First-principles data

At the r²SCAN+rVV10 level, hexagonal BN(0001) on cubic Si(110), lattice match 4 shows a work of separation of 0.270 J/m², a shortest distance across of 3.41 Å and an interface dipole of -0.371 eV.
At the HSE06+SOC level, the Ga0.1875In0.8125As/Al0.4375In0.5625As heterojunction, (001) orientation, at the in-plane lattice constant of In0.625Al0.375As shows an electron barrier from the first layer into the second of 0.551 eV, a hole barrier from the first layer into the second of 0.280 eV, a calculated first layer's gap of 0.412 eV and a calculated second layer's gap of 1.24 eV.
At the r²SCAN+rVV10 level, bcc Mo(100) on tetragonal CuGaSe2(110), lattice match 3 shows a shortest distance across of 2.51 Å and an interface dipole of -0.656 eV.
At the r²SCAN+rVV10 level, Fm-3m Co(111) on F-43m InSb(110) shows a shortest distance across of 2.52 Å and an interface dipole of 0.885 eV.
According to DFT (r2SCAN), a (10-17) slab of rhombohedral Y4Mg3O9 (R32) has an ionization energy of 5.48 eV.
According to r²SCAN+rVV10, fcc Al(110) on orthorhombic Bi2SiO5(100) has a shortest distance across of 1.75 Å and an interface dipole of -1.07 eV.
According to r²SCAN+rVV10, tetragonal TaO2(110) on hexagonal Li3P(0001), lattice match 3 has a shortest distance across of 1.84 Å and an interface dipole of 2.55 eV.
At the r²SCAN+rVV10 with HSE06 band edges level, rock-salt TbTe(100) on top of tetragonal AlGaAs2(100) [zincblende (110)] (remark: this method failed a lab check: a barrier's change between two metals on one substrate; 4f levels left out) shows an electron barrier of 1.01 eV and a hole barrier of 0.738 eV.
According to r²SCAN+rVV10, 1T-PtTe2(0001) on hexagonal HfB2(11-20) has a work of separation of 1.53 J/m², a shortest distance across of 2.30 Å and a contact potential of 0.0254 eV.
According to r²SCAN+rVV10 with HSE06 band edges, rhombohedral KLuS2(10-14) on tetragonal CuAlSe2(110) has a valence offset (film less substrate) of -0.590 eV and a conduction offset (film less substrate) of 0.383 eV.
At the r²SCAN+rVV10 with HSE06 band edges level, tetragonal La2O2Te(103) on cubic LuNiSb(110) shows a valence offset (film less substrate) of -1.24 eV and a conduction offset (film less substrate) of 1.04 eV.
At the r²SCAN+rVV10 with HSE06 band edges level, P-3m1 Ba5Nb4O15(0001) on P63/mmc MoSe2(0001) shows a valence offset (film less substrate) of -0.923 eV and a conduction offset (film less substrate) of 1.78 eV.
According to r²SCAN+rVV10 with HSE06 band edges, BiOCl on MoSeTe (remark: this method failed a lab check: barrier for holes) has a hole barrier from the lower sheet into the upper of 3.20 eV.
At the r²SCAN+rVV10 with HSE06 band edges level, F-43m ZnS(110) on Fm-3m BaS(100) shows a valence offset (film less substrate) of -0.261 eV and a conduction offset (film less substrate) of 0.0775 eV.
According to r²SCAN+rVV10 with HSE06 band edges, I4/mmm Pt2Si(100) on I-4 Cu2ZnSnSe4(100) (remark: this method failed a lab check: a barrier's change between two metals on one substrate) has an electron barrier of 0.282 eV and a hole barrier of 0.482 eV.
At the r²SCAN+rVV10 with HSE06 band edges level, tetragonal SmSF(001) on antifluorite K2S(111) (remark: 4f levels left out) shows a valence offset (film less substrate) of -1.73 eV and a conduction offset (film less substrate) of -3.04 eV.